[DFT (r2SCAN)] Cu4Ge (I4/m): G = 51 GPa, Young's modulus = 137 GPa
[the study of doping limits (r²SCAN+rVV10, against HSE06's band edges)] sulvanite Cu3NbTe4 (P-43m): n-type doping limit (E_CBM − E_F) = 0.01 eV, p-type dopability limit above the valence band edge = -0.19 eV